Simulation summary

Formula  Functional  Shortest adsorbate-to-substrate C–Ru bond distance [Å]  Longest C-C bond length in the adsorbate [Å]  r_max(C–H), adsorbate-internal bonds [Å]
CH₂CHCC on Ru(101̄5)  rev-vdW-DF2  2.01  1.44  1.10